First-principles data

## WSSe, neutral W vacancy in a sheet, 36-atom cell
DFT (PBE) results
remark: doubtful
conduction band minimum below the vacuum level: 4.76 eV

## Hf<sub>2</sub>TiC<sub>3</sub> [No. 139], (110) slab, 6.8 Å thick film
r2SCAN meta-GGA results
average DOS within approximately ±0.2 eV of the Fermi level: 0.167 states/eV per atom